First-principles data

At the r2SCAN meta-GGA level, BaRuRhAs2 in I-4m2 shows a mean Bader basin volume V_Bader of Ba of 26.6 Å³, a mean Bader basin volume V_Bader of Ru of 18.3 Å³, a mean Bader basin volume V_Bader of Rh of 18.4 Å³ and a mean Bader basin volume V_Bader of As of 22.1 Å³. At the r2SCAN meta-GGA level, Sc2NbNi9 in P4/mmm shows a compression modulus of 181 GPa.